Computed values

Q: What does OFR2 give for MnSn4Se5 in I4?
A: The largest atomic spin magnetic moment is 4.341 μ_B.

Q: What does HSE06 give for V5FeC2 in Pmn2_1?
A: The average volume per atom is 10.3 A^3/atom.

Q: What does r²SCAN give for NaCu2CaYS4 in P-42m?
A: The directionally averaged hole effective mass (harmonic mean) is 1.608 m_0.

Q: What does PBEsol give for Nb on the La site in MgLa2GeO6 in R-3 (1 in 8)?
A: The substitution energy is 6.16 eV.

Q: What does MACE-MPA-0 (machine-learned potential) give for the (11-20) surface of CoAg3Al3 in R3m (5.7 Å film)?
A: The surface energy σ is 0.89 J/m².

Q: What does rev-vdW-DF2 give for ZrGe3S2Se6 in P1?
A: The mean bond length at the Ge site for 6-fold coordination is 2.607 angstrom.

Task: estimate the HSE06 result for Mo on the Hf site in HfZr4Zn5 in P4/mmm (1 in 4).
Answer: calculated occupied-unoccupied gap 0.000 eV

Q: What does BEEF-vdW give for I on the Se site (next to 4 In) in MgMnIn4Se8 in R3m (1 in 16) (remark: not the ground state)?
A: The near-Fermi-level density of states (DOS, window half-width ≈ 0.4 eV) is 0.128 states/eV per atom, the spin polarization ratio near the Fermi energy is -11.21 %, the net spin magnetisation per cell is 9.522 μ_B and the largest atomic spin magnetic moment is 4.292 μ_B.

Task: estimate the HSE06 result for a neutral S-on-Se antisite defect (next to 3 Hg and 1 Zn) in HgZnSSe in Pm (32-atom cell).
Answer: average outward displacement of the defect's nearest neighbors -0.085 angstrom and maximum host-atom displacement 0.102 angstrom

Task: estimate the EAM (force field) result for Co2Pd3Ni in P1.
Answer: average volume per atom 13.2 A^3/atom

Task: estimate the r2SCAN+D3(BJ) result for TiNb3C2N2 in R3m.
Answer: near-Fermi-level density of states (DOS, window half-width ≈ 0.4 eV) 0.306 states/eV per atom

Q: What does PBEsol give for ZrTiN in Pmmn?
A: The near-Fermi-level density of states (DOS, window half-width ≈ 0.4 eV) is 0.694 states/eV per atom, the shear modulus (VRH average) is 90.31 GPa, the isotropic Young's modulus in the Voigt–Reuss–Hill (VRH) scheme is 228.3 GPa and the Poisson's ratio (Hill) is 0.264.

Task: estimate the BLYP result for Hf2TaWSi2 in Pmn21.
Answer: near-Fermi-level density of states (DOS, window half-width ≈ 0.4 eV) 0.281 states/eV per atom

Q: What does PET-OMAD-S (machine-learned potential) give for a sheet of Nb2Se3 in P3m1 (1 layer) (remark: doubtful: it includes the strain energy of another functional's geometry)?
A: The ΔEf is -0.87 eV/atom.

Q: What does PBEsol give for Sb on the Cd site (site 2 of 6) in Cd3ZnS3Te in P1 (1 in 12)?
A: The calculated largest energy gap near the Fermi level is 0.991 eV and the calculated occupied-unoccupied gap is 0.000 eV.

Task: estimate the HSE06 result for Ca substituting for La in La2AgF8 in C2/m (1 in 6).
Answer: substitution energy 4.59 eV

Q: What does r²SCAN give for a neutral Pd-on-Au antisite defect in PdAu in Pmma (32-atom cell, Au-rich)?
A: The formation energy is 0.45 eV.

Q: What does CHGNet 0.3.0 (machine-learned potential) give for TiV3O8 in C222?
A: The average volume per atom is 11.6 A^3/atom.

Q: What does HSE06 give for MgAg2SiTe4 in I-42m?
A: The calculated largest energy gap near the Fermi level is 1.396 eV and the calculated occupied-unoccupied gap is 1.396 eV.

Task: estimate the PBEsol result for CrFeCo2 in I-4m2 (remark: doubtful).
Answer: lowest q = 0 optical phonon frequency ν_opt (minus sign if imaginary) 211.8 cm-1

Q: What does r²SCAN give for the (010) surface of Hf2ZrTiN4 in C2/m (7.9 Å film)?
A: The near-Fermi-level density of states (DOS, window half-width ≈ 0.2 eV) is 0.504 states/eV per atom.

Task: estimate the PET-MAD-S 1.6 (machine-learned potential) result for Sr4CuPd3 in Pm.
Answer: shear modulus (VRH average) 14.39 GPa, isotropic Young's modulus in the Voigt–Reuss–Hill (VRH) scheme 37.56 GPa, highest Γ-point phonon frequency of the simulation cell 215.0 cm-1, excess enthalpy over a mechanical mixture of R-3m SrCu and R-3m SrPd -44.35 meV/atom, Poisson's ratio (Hill) 0.305 and longitudinal sound velocity vl (polycrystalline) 3.337 km s⁻¹

Task: estimate the PBEsol result for a neutral Y-on-Pt antisite in YPt2Ni3 in P6/mmm (36-atom cell, from the pure elements).
Answer: formation energy 0.71 eV

Task: estimate the r2SCAN+D3(BJ) result for Bi2Sb4Se3Te6 in Cm.
Answer: electron band mass 0.10 m_0

Q: What does AM05 give for a neutral C interstitial in W2Cr2CN3 in P-6m2 (32-atom cell)?
A: The near-Fermi-level density of states (DOS, window half-width ≈ 0.4 eV) is 0.580 states/eV per atom.

Task: estimate the r2SCAN+D3(BJ) result for a neutral Sn interstitial in Sr5Sn3 in Fmmm (32-atom cell, Sn-rich).
Answer: formation energy 0.40 eV

Q: What does r²SCAN give for the (001) surface of Ti2IrRh in Cmcm (4.3 Å film)?
A: The work function Φ is 4.29 eV.

Q: What does HSE06 give for Ge on the P site in Zn2Si2PAs3 in C2 (1 in 4) (remark: doubtful: the k-mesh, or the interpolation on it, may be too coarse)?
A: The calculated largest energy gap near the Fermi level is 1.312 eV.

Task: estimate the r²SCAN result for Cd on the Si site (site 2 of 2) in orthorhombic FeSi2 (3.12% Cd).
Answer: net spin magnetisation per cell 2 μ_B and largest atomic spin magnetic moment 1.438 μ_B

Q: What does r²SCAN give for MgCd5SeTe5 in Pm?
A: The a is 7.916 angstrom, the b is 4.580 angstrom and the c-axis length is 11.20 angstrom.

Task: estimate the r²SCAN result for Zn on the Pd site (12-fold site) in Pd7SnP2 in Fmmm (1 in 21).
Answer: a 5.714 angstrom, b 5.658 angstrom, c-axis length 19.25 angstrom, average distance from the impurity site to the 12 nearest atoms 2.840 angstrom and ΔV/V (per-atom volumes) 0.184 %

Q: What does PBEsol+SOC give for the Li4UO5(110) surface in I4/m (4.7 Å film)?
A: The ionization potential (IP) is 4.95 eV.